DFT results

- MgZn3Se4 in No. 215, substitutional ruthenium impurity at the magnesium site, ordered alloy: r2SCAN (remark: this charge state isn't settled) minimum Ru–Se interatomic distance in charge state 0 2.53 Å, distance of the Ru atom from the lattice site, charge 0 0.00 Å